Simulation summary

[r²SCAN on HSE06 geometries] monoclinic HfO₂ (space group P2₁/c, no. 14), pair made of Si on the Hf site and W on the Hf site, charge +1, spin 1/2, about C1 symmetry, nucleus: Si with 4 O at 1.64 to 1.71 Å, part of the defect, 3.82 Å from the atom with the most spin: Voronoi atomic spin population ρ = 0.000 electrons
[rev-vdW-DF2] CH₃CH₂OH adsorbed on the (0001) surface of ruthenium precovered with 1.3 dmbd per nm², 1.59 nm² cell, dmbd: 2,3-dimethylbutadiene (remark: this method missed its lab check on clean surfaces): surface binding energy of the adsorbate, Eb (negative if bound) = -0.74 eV
[HSE06 on r²SCAN geometries] amorphous oxide of Ga and Zn in the atomic ratio 2:1, O atom (bonded to 2 Ga and 1 Zn; 1.66 Å from the defect) at an O vacancy with two H 3.4 and 5.8 Å away (charge +2; as one H on metal and a hydroxyl; the missing O was bonded to 2 Ga and 1 Zn; the metals nearest to the vacant site are Ga at 1.7 Å, Ga at 2.0 Å, Zn at 2.2 Å, Ga at 3.3 Å and Zn at 3.4 Å) (remark: such values missed their lab check; a learned potential made the glass; includes a lasting rearrangement of the glass): C_Q(¹⁷O) = 5.87 MHz
[PBE0-D3(BJ)/SMD//B3LYP-D4 with no outer waters] aqueous conversion of [Bi(C2H4NO2)2(H2O)3]⁺ (roughly pentagonal bipyramidal, singlet, ligand bound by 2 amine N and 2 carboxyl O) to [Bi(C2H4NO2)(C2H5NO2)(OH)(H2O)3]⁺ (pentagonal bipyramidal, singlet, ligand bound by 1 amine N and 2 carboxyl O, protonated at amine N), balanced by liquid water; ligand, in any protonation state: glycinate (remark: not checked against measurements): standard-state Gibbs free energy change (25 °C) = 13.3 kJ mol⁻¹
[DD-PBE0 on HSE06 geometries] cubic Y₂O₃, Mn on the Y site, charge +1, spin 3/2, on the Y site with 6 O at a mean 2.28 Å, about S6 symmetry, nucleus: Mn with 6 O at 1.99 to 2.00 Å, part of the defect and with the most spin: Voronoi atomic spin population ρ = 3.200 electrons
[LAK on r²SCAN geometries] amorphous oxide of In and Zn in the atomic ratio 1:1, O atom (bonded to 4 Zn at 1.96 to 2.04 Å), defect-free, melt-quenched sample 7 (remark: such values missed their lab check; a learned potential made the glass): C_Q(¹⁷O) = -1.99 MHz
[PBEsol on r²SCAN geometries] NiSi (space group Pnma), Ir migration by the vacancy mechanism, starting from Ir on Si's site and a vacancy of Si, whose lowest pair has Ir moved to Ni's site, axes b < a < c (remark: the same calculation in r2SCAN missed its lab check): Ea for diffusion at constant cv = 0.67 eV
[ωB97M-V//r²SCAN+rVV10] MgF₂(110), reaction Mg* + F* + H(Me2amd)(g) → Mg(Me2amd)* + HF(g) (Me2amd = N,N'-dimethylacetamidinate) at a top Mg atom (originally bonded to 5 F), in-plane supercell area: 1.58 nm2 (remark: not checked against measurements): ΔE_rxn for the ligand-uptake step = 0.34 eV
[HSE06 on r²SCAN geometries] amorphous oxide of In and Ga in the atomic ratio 1:5, Ga atom (neighbours O at 1.86, 1.88, 1.90, 1.97 and 2.00 Å; nearest metal Ga at 2.85 Å; 5.46 Å from the defect) at an O vacancy (charge +1; the missing O was bonded to 1 In and 2 Ga; nearest metals In at 2.1 Å, Ga at 2.2 Å, Ga at 2.4 Å, Ga at 2.8 Å and Ga at 2.8 Å) (remark: not checked against measurements; a learned potential made the glass; this method's Ga and In couplings were 30 to 70% too small in two measured radicals; the isotropic part lacks core polarization; this form is never the stable one in HSE06): isotropic hyperfine parameter for ⁶⁹Ga = 43.6 MHz, gallium-69 principal hyperfine value of least magnitude = 41.2 MHz, principal ⁶⁹Ga hyperfine coupling constant of intermediate magnitude = 41.6 MHz, largest-magnitude ⁶⁹Ga A-tensor principal component = 47.9 MHz
[HSE06 on r²SCAN geometries] amorphous In-Ga-Zn oxide (In:Ga:Zn = 2:1:2), O atom (bonded to 2 In and 1 Zn; 3.44 Å from the defect) at interstitial H (charge +1; as a hydroxyl; nearest metals Zn at 2.5 Å, In at 2.6 Å, In at 2.7 Å, Zn at 2.9 Å and In at 3.1 Å) (remark: such values missed their lab check; a learned potential made the glass): C_Q(¹⁷O) = -3.81 MHz
[LAK on r²SCAN geometries] diamond (Fd-3m) with 0.781% of the C atoms replaced by Sb (1.4×10²¹ cm⁻³), neutral dopants in a periodic supercell, undoped r2SCAN lattice parameters, without SOC (remark: the same calculation in HSE06 missed its lab check): Fermi level position with respect to the valence band edge (EF − Ev) = 4.808 eV, optical effective mass of electrons m*_opt = 0.419 m_e, ωp (unscreened) = 2.13 eV
[r2SCAN] cubic OsSi (space group Pm3̄m, no. 221), free-standing 0.76 nm thick (111) film, 9 atomic layers, Si-terminated on both sides, T = 300 K, transport along [12̄1] (remark: not checked against measurements): Sharvin conductance per unit width with EF shifted by -0.2 eV = 7.32 G₀/nm, Sharvin conductance per unit width with EF shifted by -0.1 eV = 6.29 G₀/nm, Sharvin conductance per unit width with EF shifted by +0.1 eV = 6.12 G₀/nm, Sharvin conductance per unit width with EF shifted by +0.2 eV = 4.50 G₀/nm
[transition-state theory on RPBE//r²SCAN+rVV10] (001)-(2×1) surface of Ge, clean away from the reaction site, reaction In(CH3)2* → InCH3* + CH3* (decomposition of an adsorbed fragment; the group's CH3 moves to a surface Ge atom that is three or more bonds from its site, and its In atom bonds to a surface Ge atom that is two bonds from its site) at the two atoms of one dimer (Ge-In(CH3)2 and Ge-CH3), 2.56 nm² simulation cell (remark: r2SCAN+rVV10 missed its lab check on barriers; the reference surface relaxed to a lower form): log10(k/s⁻¹) at 300 °C = 4.8, log10(k/s⁻¹) at 400 °C = 5.9, log10(k/s⁻¹) at 500 °C = 6.7
[DD-PBE0 on HSE06 geometries] 3C-SiC, Ag on the Si site, 3C polytype, charge -2, spin 1/2, about C3v symmetry, nucleus: Si with 4 C at 1.87 to 1.89 Å, 4.6 Å from the atom with the most spin, mean of 3 alike: Voronoi atomic spin population ρ = 0.004 electrons
[r2SCAN] TiC (space group Fm-3m), S trapped at a vacancy of C, S next to 6 Ti: lowest of the three local vibrational mode energies of S (host atoms fixed) = 54 meV, S LVM energy (middle of 3 modes, fixed host) = 54 meV, ħω_max of the three S modes (fixed host) = 54 meV
[r²SCAN molecular dynamics] rearranged form of bare β-Ga2O3(010), then modified (O replaced by 2 Cl: 0.7 per nm²), recoil ejection of Cl from the surface, 5.854 eV primary knock-on atom Cl in the topmost position, 2 Cl–Ga bonds to the slab, directed along the normal toward vacuum, 1.37 nm² cell, 0 K, one simulation: increase in potential energy at t = 98.21 fs = 4.24 eV
[HSE06 (relaxed in HSE06)] N_O defect in a-In-Ga-Zn-O with a cation ratio of In:Ga:Zn = 2:3:1, in place of an O atom that had two Ga neighbors at 1.81 and 1.87 Å and one In neighbor at 2.25 Å (remark: a learned potential made the glass; not checked against measurements, and a related check on crystals missed; one site in one model): effective Hubbard correlation energy U of the defect = -0.78 eV
[r²SCAN with half a core hole] amorphous oxide of Ga and Zn in the atomic ratio 5:1, O atom (neighbours Ga at 1.81 Å (which has 4 O), Ga at 1.83 Å (4 O), Ga at 2.23 Å (5 O)), pristine, quenched model 6, 1 eV broadening, energies calibrated against the measured ZnO peak (remark: such values missed their lab check; a learned potential made the glass): rising-edge energy at 0.25 Mb in the O K-edge absorption spectrum = 532.43 eV, O K-edge XAS centroid (528–548 eV) = 539.01 eV, O K-edge XAS peak position (1st of 4 peaks) = 536.0 eV, position of the 2nd of 4 oxygen K-edge absorption peaks = 538.0 eV, photon energy at the 3rd of 4 O K-edge absorption maxima = 540.7 eV, E_peak (O K-edge XAS, peak 4 of 4) = 545.6 eV
[RPBE] 3-atom In cluster on clean TiSi₂(001) in the C54 structure, lowest total energy among the structures sampled, no cluster-surface reaction (remark: the same calculation in r2SCAN+rVV10 missed its lab check; rests on an intact structure that is metastable against reacting with the surface; the thin slab distorts; the surface is metastable, as it has a lower form): energy gain per atom on clustering of isolated adatoms (positive if clustering is favorable) = 0.12 eV, dissociation energy for loss of one atom as an isolated adatom = -0.02 eV, average binding energy per atom of the supported cluster, free-atom reference (positive = bound) = 2.03 eV
[PBEsol on HSE06 geometries] wurtzite ZnO (space group P63mc), Cu on Zn's site next to Mg on Zn's site, charge 0, spin 1/2, about C1 symmetry, nucleus: O with 1 Cu at 1.89 Å and 3 Zn at 1.99 Å, 1.89 Å from the atom with the most spin: ¹⁷O isotropic hyperfine coupling constant = -29.1 MHz, ¹⁷O anisotropic HFCC A_aniso (A∥ = A_iso + 2A_aniso) = -22.6 MHz, oxygen-17 quadrupole coupling constant (QCC) = -2.48 MHz, Voronoi atomic spin population ρ = 0.139 electrons
[LAK on r²SCAN geometries] ZnSe (F-43m) with Na on 6.25% of the Zn sites (1.4×10²¹ cm⁻³), periodic array of neutral dopants, at the undoped r2SCAN lattice, no spin-orbit coupling (remark: not checked against measurements): Fermi-surface band velocity as a fraction of the undoped band's, corrected for folding by the dopant superlattice = 0.84, unfolded spectral weight at the Fermi level = 78 %, site-projected band weight on Na (Fermi surface) = 0.3 %, projection of the pristine host band onto the atom the dopant replaces, at the Fermi surface = 1.5 %
[r²SCAN + T-matrix and Boltzmann transport] rhombohedral ZnInGaO₄ (space group R3m, no. 160), vacancy on Ga's site, ordered approximant, net defect charge -3 e, 1×10²⁶ defects/m³, e-ph scattering omitted (remark: this method missed its lab check on dopants that give free carriers; the defect's scattering is probably a little low; the real, disordered material conducts heat much less well; a lower structure may have been missed; this charge state may not be the stable one): average inverse relaxation time for phonon-defect scattering at 0.5 THz = 0.14 ns⁻¹, average inverse relaxation time for phonon-defect scattering at 1 THz = 2.3 ns⁻¹, average inverse relaxation time for phonon-defect scattering at 1.5 THz = 15 ns⁻¹
[r2SCAN] cubic GaP, Cl on the P site, net spin moment: 1 μB for charge +1, 0 μB for charge 0 (remark: one charge is never the lowest (negative U); one vibration describes it poorly; from an extrapolated curve; such values missed their lab check): Huang–Rhys factor S for relaxation in charge state +1 from the geometry of charge state 0 = 100
[PBEsol] bare β-Si3N4(0001), band of the rock of CH3 bonded to Si (the 3rd highest in wavenumber of 3 such; one mode per cell) at the reacting site after the step SiMe3(NMe2) → SiMe3* + NMe2*, 1.5 nm² cell (remark: such values missed their lab check in r2SCAN+rVV10; the product may have lower forms): harm. freq. = 719 1/cm
[rev-vdW-DF2] loss of one H atom from adsorbed HCOOH to the Mo(321) surface, leaving HCOO* and H*, at a chlorine precoverage of 7.2 atoms per nm², periodic surface cell of 1.11 square nanometres (remark: this method missed its lab check on clean surfaces' barriers; the layer rearranges into a higher form than its reference, and a lower one may exist): energy barrier for the surface reaction from the adsorbed initial state = 0.35 eV
[LAK ΔSCF on r²SCAN geometries] amorphous In-Ga-Zn oxide (In:Ga:Zn = 3:1:1), O atom (neighbours In at 2.04 Å (which has 4 O), In at 2.12 Å (5 O), In at 2.15 Å (5 O); 2.58 Å from the defect) at an O vacancy (charge +2; the missing O was bonded to 3 In; nearest metals In at 2.4 Å, In at 2.5 Å, In at 3.0 Å, Zn at 3.1 Å and In at 3.2 Å) (remark: not checked against measurements; a learned potential made the glass; without the cell's charged background, about 0.2 eV higher per unit of positive charge): O 1s core-level binding energy shift relative to the O average in the defect-free film = 0.27 eV
[r²SCAN+rVV10//rev-vdW-DF2] reaction Sc(Me-amd)Cp2* → Sc(CH3NC(CH3)NCH2)Cp2* + H* on Sc/Si-terminated ScSi(010) (axes c < a < b), Me-amd: N,N'-dimethylacetamidinate (remark: the same calculation in rev-vdW-DF2 missed its lab check; an adsorbate's ring lies on the surface, and has nearly left its metal; further bonds break past the saddle): energy barrier for the surface reaction from the adsorbed initial state = 1.14 eV
[B3LYP-D4/C-PCM] the second transition state in the aqueous cleavage of the Si-N bond of Si(OH)3-NHSiH3 (a cluster model of silicon nitride) by water, 4 further explicit waters, in pure water, associative path; at this point: H transfer: Si–N_LG distance (LG: leaving group) = 1.973 Å, magnitude of the imaginary vibrational frequency = 764 1/cm
[r²SCAN+rVV10] fluorine-passivated α-Al₂O₃(0001) with 10.2 fluorine atoms per nm², ligand transfer F* + AlH(CH3)2 → H* + AlF(CH3)2, which hands H to a top Al atom (originally bonded to 2 O and 2 F), in-plane supercell area: 1.37 nm2 (remark: not checked against measurements; the starting site has a lower form): pre-reaction adsorption energy, negative for a bound state = -1.83 eV, reaction energy from the separated reactants to the separated products = -0.23 eV, ΔE from separated reactants to adsorbed products, prior to desorption = -2.21 eV, reaction energy of the product desorption step = 1.98 eV
[PBEsol] α-cristobalite SiO2(101) with 4.9 single silanols per nm², band of the rock of CH3 bonded to Si (mixed with the antisymmetric Si-C stretch of CH3 bonded to Si; the 3rd highest in wavenumber of 3 such; 2 modes per cell) at the reacting site before the step O-SiMe3* + ZrCl4 → O-ZrCl3* + SiMe3Cl (earlier: SiMe3(NMe2) binds at O-H and loses NMe2 as HNMe2), 1.6 nm² cell (remark: not checked against measurements; less sure, as it couples to atoms that were held): infrared band strength per cell for out-of-plane polarisation = 0.1 km/mol
[LDA] HfO₂:La (monoclinic P21/c, 12.5 cat.% La, compensating V_O at 3.12% of O sites, dopants sequentially filling adjacent cation planes ⊥ polar-phase c axis), Hf₂₈La₄O₆₂ supercell, zero stress (remark: not checked against measurements; the polar phase is strongly distorted): energy above the polar orthorhombic phase (Pca2_1) = 11.1 meV per formula unit
[HSE06] Ga7AlAs8 (space group F-43m), Ir on Ga's site, an ordered alloy, on the 4a site with 4 As neighbours at a mean 2.46 Å (remark: unreliable, as a larger cell changes the relaxation energy greatly): relaxation energy for electron capture in charge state +1 = 0.18 eV, average phonon energy for electron capture in charge state +1 = 20 meV